Calculated properties

According to r²SCAN on HSE06 geometries, the Mg_Zr-Si_Zr complex in monoclinic O2Zr (P21/c) (charge -1, spin 1/2, about C1 symmetry, nucleus: Zr with 7 O at 2.09 to 2.19 Å, 2.09 Å from the atom with the most spin) (remark: this charge is never the stable one; the isotropic part lacks core polarization; in a test radical the isotropic part was over 25% off the all-electron value) has a b(⁹¹Zr) (axial hf coupling, A∥ = a + 2b) of 0.47 MHz. According to HSE06, the C_O-Ga_Hf complex in HfO4Zr (Pc) (polar orthorhombic phase, Hf and Zr in alternate (001) planes, charge 0, spin 1/2, on the O site with 2 Hf and 1 Zr at a mean 2.11 Å, about C1 symmetry, nucleus: Zr with 7 O at 2.08 to 2.24 Å, 3.1 Å from the atom with the most spin) (remark: this charge is never the stable one; the isotropic part lacks core polarization) has a b(⁹¹Zr) (axial hf coupling, A∥ = a + 2b) of -1.76 MHz. At the DD-PBE0 on HSE06 geometries level, the Mg_Al-Zr_Al complex in corundum (Al2O3) (charge -1, spin 1/2, about C1 symmetry, nucleus: Zr with 6 O at 1.97 to 2.21 Å, part of the defect and with the most spin) (remark: hardly checked against measurements for such a metal; the orbital term is left out, and may be large; the isotropic part lacks core polarization) shows a b(⁹¹Zr) (axial hf coupling, A∥ = a + 2b) of 27.0 MHz. At the DD-PBE0 on HSE06 geometries level, F on O's site next to F on O's site in ZrSiO4 (I41/amd) (charge +1, spin 1/2, about C2 symmetry, nucleus: Zr with 6 O at 2.14 to 2.33 Å and 2 F at 2.32 Å, with the most spin) (remark: hardly checked against measurements for such a metal; this charge is never the stable one; the orbital term is left out, and may be large; the isotropic part lacks core polarization) shows a b(⁹¹Zr) (axial hf coupling, A∥ = a + 2b) of 27.2 MHz.